At the LDA level, ZrTe2 (R-3m) ((0001) biaxial strain, ε = -0.5%) (remark: without LO-TO splitting) shows a top zone-centre optical mode of 218 1/cm.

At the PET-OMAD-S (machine-learned potential) level, LaRu2SiAs (I4mm) shows an isotropic shear modulus μ (Hill approximation) of 71.85 GPa, an isotropic Young's modulus in the Voigt–Reuss–Hill (VRH) scheme of 182.0 GPa, a c11 of 236.8 GPa, a c12 of 125.4 GPa, a c13 of 76.27 GPa and a c33 of 171.1 GPa.